Calculated properties

We ran CHGNet 0.3.0 (machine-learned potential) on a 2D form of BiSbTe₃ and found that its mixing enthalpy ΔH_mix with respect to Sb₂Te₃ and Bi₂Te₃ in the same 2D structure is -15.08 meV/atom.